Ag1 Ca1 Pd4 (F-43m, No. 216) by r²SCAN (remark: metallic, and in good metals electrons carry most of the heat) -> B/G 2.59, longitudinal wave speed cL 4.50 km/s, sound velocity vT (shear mode) 2.27 km/s, average sound speed v_avg 2.55 km/s, Debye temperature TD 292 K, glass limit of κ_lat 0.74 W/(m K)
As2 Pd8 Sb1 (C2/m, No. 12) by r²SCAN (remark: metallic, and in good metals electrons carry most of the heat) -> B/G 4.57, longitudinal wave speed cL 4.23 km/s, sound velocity vT (shear mode) 1.74 km/s, average sound speed v_avg 1.97 km/s, Debye temperature TD 233 K, glass limit of κ_lat 0.68 W/(m K)
Cs3 F7 Ni1 (P4/mbm, No. 127) by r2SCAN+U -> B/G 2.42, longitudinal wave speed cL 3.01 km/s, sound velocity vT (shear mode) 1.56 km/s, average sound speed v_avg 1.74 km/s, Debye temperature TD 193 K, glass limit of κ_lat 0.47 W/(m K)
Al7 Pt4 Y3 (C2/m, No. 12) by r²SCAN (remark: metallic, and in good metals electrons carry most of the heat) -> B/G 2.37, longitudinal wave speed cL 4.88 km/s, sound velocity vT (shear mode) 2.53 km/s, average sound speed v_avg 2.84 km/s, Debye temperature TD 321 K, glass limit of κ_lat 0.80 W/(m K)